SiC (silicon carbide) in F-43m, S_C substitutional defect at a 90° Shockley partial with C core, Burgers vector 1/6⟨112⟩, line along ⟨110⟩, glide plane (111), core structure: glide set, with the double-period reconstruction, one defect per 12.3 Å of line
functional: DFT (r2SCAN)
remark: this method missed its lab check in Si
defect–dislocation binding energy at EF = EV + 0.52 eV, positive for attraction: 0.90 eV
defect–dislocation binding energy at EF = EV + 1.72 eV, positive for attraction: 2.09 eV

W in Im-3m, Ag on W's site at the ⟨100⟩ edge dislocation, Burgers vector ⟨100⟩, line along ⟨011⟩, glide plane (011), one defect per 8.9 Å of line
functional: DFT-PBEsol
remark: the same calculation in r2SCAN missed its lab check
defect–dislocation binding energy, positive for attraction: 1.67 eV